At the HSE level, BaAgBi in P-6m2 shows a N(E) within ~0.2 eV of EF of 0.018 states/eV per atom.
At the SCAN0 level, normal spinel Al2MgO4 (-1.6% biaxial strain in the (111) plane) shows a theoretical band gap Eg of 8.58 eV.
At the GGA-PBEsol level, PbMgF6 in R-3 (remark: without LO-TO splitting) shows a highest-frequency Γ mode without LO–TO splitting of 501 cm^-1.
At the AM05+U level, MnTe in Cmc21 (+2.4% biaxial strain in the (100) plane, other dimensions held) shows a theoretical band gap Eg of 2.12 eV. When unstrained MnTe (hexagonal, P63/mmc) is measured, the optical gap is 1.25 eV (300 K, optical absorption and reflection).
At the GGA-PBEsol level, La3Ge in Pm-3m (on the lattice of La3Sn) shows a mean NN distance of 3.499 Å and a Ge-site bond length averaged over the 12 nearest neighbours of 3.499 Å.
At the GGA-PBEsol level, SiGeO4 in I-4m2 shows a theoretical lowest direct band-gap energy E_dir of 4.148 eV.
At the N12 level, Ru (+1.5% uniaxial strain along [0001]) (remark: without LO-TO splitting) shows a highest-frequency Γ mode without LO–TO splitting of 237 cm^-1.
At the GGA-PBEsol level, Ca2SiGeO6 in Pmc21 (remark: without LO-TO splitting) shows a highest-frequency Γ mode without LO–TO splitting of 982 cm^-1.
According to PBEsol+U, ZrNiF6 in Fm-3m (+1.5% biaxial strain in the (001) plane) has a largest single-site spin moment (m_max) of 1.823 μ_B.
According to revTPSS, CuAu-ordered CuInS2 in P-4m2 (+3% biaxial strain in the (110) plane, other dimensions held) has a strain-induced change in total energy of 13.79 meV/atom and an average of the two in-plane principal stresses (tension taken as positive) of 3.795 GPa.
According to GGA-PBEsol, Cu2ScLaO2Te2 in P4mm has a direction-averaged hole mass mh (harmonic mean) of 0.363 m₀.
At the r²SCAN level, Ga4N3As in P3m1 (-1.5% biaxial strain in the (10-10) plane) shows an electrical resistivity at 300 K of 30.8 micro-ohm cm.
At the HSE06+D3(BJ) level, rhombohedral WS2 (+2.4% uniaxial strain along [1-100], other dimensions held) shows a theoretical lowest direct band-gap energy E_dir of 2.177 eV. In experiments on unstrained WS2 (3R, R3m), the smallest direct gap is 2.06 eV (77 K, A exciton transition energy, exciton binding not added).
According to HSE, CoCdS2 in P-4m2 (remark: not the ground state) has a direction-averaged hole mass mh (harmonic mean) of 0.834 m₀ and a largest single-site spin moment (m_max) of 2.672 μ_B.
At the GAM level, AlCuPt2 in I4/mmm shows a lowest optical phonon frequency at Γ (imaginary shown as negative) of 109.4 cm^-1.
According to HSE, LiBSe2 in I-42d (at 4.5 GPa) has a theoretical band gap Eg of 2.51 eV.
According to HSE, LiNbO3-type MgTiO3 in R3c (-1% biaxial strain in the (10-10) plane) has a theoretical lowest direct band-gap energy E_dir of 5.332 eV, a strain-induced change in total energy of 2.339 meV/atom and an average of the two in-plane principal stresses (tension taken as positive) of -3.373 GPa. Experiment gives unstrained MgTiO3 (R-3) a band gap of 3.7 eV (298 K).
According to GGA-PBEsol, SbCu in P63/mmc has a bulk resistivity × MFP, basal plane of 8.961 10⁻¹⁶ Ω m² and a (ρλ)_c of 7.769 10⁻¹⁶ Ω m².
According to r²SCAN0+SOC, GaNaS2 in I-42d has a theoretical lowest direct band-gap energy E_dir of 4.818 eV.
At the r²SCAN+SOC level, AlCoPt2 in P4/mmm shows a net spin moment of 0.51 μB per atom.
At the MS2 level, TiWTa2 in Fm-3m shows a N(E) within ~0.2 eV of EF of 1.426 states/eV per atom and a Fermi velocity averaged over the Fermi surface of 4.684 10⁵ m/s.
According to HSE, CaMo2O4 in I41/amd (+3.6% uniaxial strain along [100], other dimensions held) has a net spin moment of 0.00 μB per atom.
According to GGA-PBEsol, NiIrScMg in F-43m has an elastic stiffness c44 of 79.81 GPa, a ν_VRH of 0.341, a speed of sound (longitudinal, polycrystalline) of 4.803 km s⁻¹, a transverse elastic wave velocity in the polycrystal of 2.361 km s⁻¹ and a Debye temperature ΘD from the average sound velocity of 320.0 K.
At the HSE level, Rb2KTlBr4 in P2/m shows a Br-site bond length averaged over the 6 nearest neighbours of 3.423 Å.
At the r²SCAN level, TiSiO4 in P2/c shows a theoretical lowest direct band-gap energy E_dir of 3.071 eV.
At the r²SCAN level, Ba2SeH2 in P-3m1 shows a volume of 27.5 Å3/atom.
According to r²SCAN, Mo4Re2TaTi in R-3m has an electrical resistivity at 300 K of 6.5 micro-ohm cm.
At the PBEsol+D3(BJ) level, Si5C in I-4m2 (at 2.5 GPa) shows a theoretical band gap Eg of 0.00 eV.
At the GGA-PBEsol level, AgBa2Si in R3m shows an elastic stiffness c13 of 3.35 GPa, an elastic stiffness c33 of 21.13 GPa, an elastic stiffness c44 of 1.67 GPa, a direction-averaged ωp of 1.861 eV, a bare in-plane plasma frequency ωp,ab of 2.123 eV and a free-carrier plasma energy in the c direction of 1.172 eV.
According to r²SCAN, RuNaO3 in R-3c has a largest single-site spin moment (m_max) of 1.439 μ_B.
According to HISS, AgZnTi4Zr6 in I4/mmm has a volume of 20.2 Å3/atom.
According to r²SCAN, Ga6AgCuSc4 in Fmm2 has an E_f of -0.58 eV/atom.